Simulation summary

Compound; Space group; Method; Remark; Mixing enthalpy with respect to I4/mmm Cs₂SCl₄Br₂ and I4/mmm Cs₂SI₄Br₂ [meV atom⁻¹]
orthorhombic Cs₂SI₂Cl₂Br₂; Fmmm, orthorhombic; PET-MAD-S 1.6 (machine-learned potential); doubtful: the cell and its end members may not have kept one structure; -31.03